Calculated properties

According to ωB97X-D3(BJ), gaseous SiH2(SMe)⁺ (singlet, cation of: dihydrido(methanethiolato)silicon) has a ZPE of 1.534 eV, a lowest harmonic vibrational frequency of 91 cm^-1 and a highest harmonic frequency of 3209 cm^-1. At the ωB97X-D3(BJ) level, gaseous GaF2I⁻ (doublet, anion of: difluoroiodogallium) shows a ZPE of 0.110 eV. At the ωB97X-D3(BJ) level, gaseous CuH⁺ (doublet, cation of: copper monohydride) shows a ZPE of 0.101 eV and a vibrational frequency (harmonic) of 1625 cm^-1. At the ωB97X-D3(BJ) level, gaseous WF5(NHMe) (name: pentafluoro(methylamido)tungsten) shows a ZPE of 1.830 eV.